First-principles data

Q: What does HSE06 give for the Sn–Zn complex (Sn_In–Zn_Ga) in GaInO4Zn (space group P2/m) (cation-ordered structure, lowest-energy configuration for each charge state) (remark: not checked against measurements)?
A: The lowest principal elastic dipole moment at charge 0 (positive sign: defect expands the lattice) is -0.2 eV, the intermediate principal elastic dipole component, charge 0 (sign convention: positive = expansive) is 1.1 eV and the P_1 in the 0 charge state (elastic dipole principal values ordered P_1 ≥ P_2 ≥ P_3, positive for dilatation of the crystal) is 3.0 eV.